First-principles data

With PET-OMat-S (machine-learned potential), we obtain for Al5P2As3 in R3m (-0.5% biaxial strain in the (0001) plane) a mean atomic volume of 22.3 Å³/atom.
Calculations on FeCoC2 in Pmc21 with SevenNet-0 (machine-learned potential) (remark: doubtful: it relaxed to a cell whose proportions differ from the given one's by over 8%) yield a frequency of the lowest Γ-point optical mode (negative values denote imaginary frequencies) of -110.7 1/cm.